* rutile-type zirconium oxide (P4_2/mnm): HSE computed band gap 5.29 eV; vs experiment: ZrO2 (monoclinic, P21/c): band gap 5.83 eV (direct)
* Fe3Co (Immm), (010) surface, 4.0 Å film: DFT-LDA computed band gap 0.00 eV
* elemental selenium (C2): rSCAN computed band gap 0.65 eV; vs experiment: Se (trigonal): band gap 1.8 eV (300 K, direct)
* Hf4Sc2FeSb2 (hafnium scandium iron antimonide) (Amm2): GGA-PBE computed band gap 0.00 eV
* AsGaPTl (11-20) (R3m), 8.3 Å thick film: HSE computed band gap 1.47 eV
* ordered Ga0.5Al0.5N (P4/mmm): r²SCAN+SOC computed band gap 1.75 eV
* ClGe2N (Pmn2_1), 2D sheet, 1 monolayer: HSE06@PBE computed band gap 1.43 eV
* Co3Ge2Nb2SiTa (Amm2): GGA-PBE computed band gap 0.00 eV
* Li2VAlO4 (lithium vanadium aluminum oxide) (Pmmn), (1 0 0) surface, 4.0 Å thick film: GGA-PBEsol computed band gap 0.50 eV
* WTiO4 (Imm2), (100) surface, 4.0 Å film: GGA-PBE computed band gap 0.00 eV
* LiNiCdIn intermetallic (F-43m): GGA-PBEsol computed band gap 0.00 eV
* wurtzite magnesium telluride (10-10), 11.9 Å thick film: HSE06@PBE computed band gap 3.29 eV; vs experiment: bulk MgTe (β, wurtzite, P63mc): band gap 3.49 eV (direct)
* In2GaP3 (indium gallium phosphide) (Imm2), (0 1 0) surface, 6.1 Å thick film: GGA-PBEsol computed band gap 0.52 eV
* LiAg intermetallic, slab cut parallel to the (110) plane, with a thickness of about 13 Å: GGA-PBE computed band gap 0.00 eV
* YSc2InN4 (yttrium scandium indium nitride) (I-4m2), (1 0 0) surface, 4.6 Å thick film: GGA-PBE computed band gap 1.00 eV
* chromium(II) telluride (0 0 1) (Fm-3m), 8.6 Å thick film: r²SCAN+rVV10 computed band gap 0.00 eV; vs experiment: bulk CrTe (B8_1 (NiAs type), P63/mmc): band gap 0 eV (metallic, no gap)
* Sc4InAlN6 (scandium indium aluminum nitride) (C2/m): PBE0 computed band gap 2.69 eV
* monoclinic GaInO3 (1 0 0), 12.7 Å thick film: HSE06@PBE computed band gap 3.39 eV; vs experiment: bulk GaInO3 (β-Ga2O3 type, C2/m): band gap 3.3 eV (approximate)
* Hf2ZrSSe5 (Cm): HSE06@PBE computed band gap 1.08 eV
* MoNbO8VW (Pmmm): r²SCAN (remark: doubtful) computed band gap 0.00 eV
* RuCo3Si8 (ruthenium cobalt silicide) (Cmmm): LAK computed band gap 0.00 eV
* W2Mo intermetallic (Fmmm), (0 1 0) surface, 4.5 Å thick film: GGA-PBE computed band gap 0.00 eV
* ordered AlP0.8As0.2 (1 0 0) (I-4), 17.6 Å thick film: HSE computed band gap 1.15 eV
* wolfram, slab cut parallel to the (110) plane, with a thickness of about 9 Å: DFT-LDA computed band gap 0.00 eV